Computed values

## tetragonal Mg₅SeTe₄ (#119), under biaxial strain of -1% in the (001) plane
HSEsol results
calculated bandgap energy: 2.9 eV

## tetragonal AgGa₃As₂Te₂ (#115)
DFT (r2SCAN) results
single-crystal elastic constant C33: 88.17 GPa
single-crystal elastic constant C44: 29.20 GPa
VRH Poisson's ratio: 0.300
longitudinal sound speed in the polycrystalline material: 4.063 km s⁻¹
transverse sound velocity vt of the polycrystalline aggregate: 2.173 km s⁻¹
Debye temperature from elastic wave velocities: 242.3 K

## Cs2OsO2Cl4 (C2/m)
r2SCAN+D3(BJ)-ATM results
remark: without LO-TO splitting
maximum zone-center phonon frequency (no LO-TO splitting): 946 cm^-1

## Ir3PtCu4 (P4/mmm)
WC results
calculated bandgap energy: 0.0 eV

## monoclinic BeZn₃SeTe₃ (#8)
DFT (LDA) results
reciprocal of the direction-averaged inverse hole effective mass: 0.270 m₀

## Pt2AlGe (Pmc21)
DFT (LDA) results
DOS within ~0.4 eV of EF: 0.253 states/eV per atom

## monoclinic Ge₃S₅Se (#8), under biaxial strain of +1% in the (001) plane
r2SCAN+rVV10 results
maximum first-shell Se–neighbour separation r_max: 2.521 Å
out-of-plane strain ε⊥ for the (001) orientation: -0.692 %

## tetragonal BaSn₂S₃ (#139)
DFT-PBEsol results
lowest zone-center optical phonon frequency (negative if imaginary): -88.19 cm^-1